DFT results

Compound & Case & Theory & Energy relative to the unstrained structure [meV/atom] & Mean in-plane 2D stress (positive = tensile) [N/m] \\
\hline
WS₂ (tungsten sulfide) & sheet, strained +0.75% along both in-plane axes & PET-MAD-S 1.6 (machine-learned potential) & 2.094 & 1.505 \\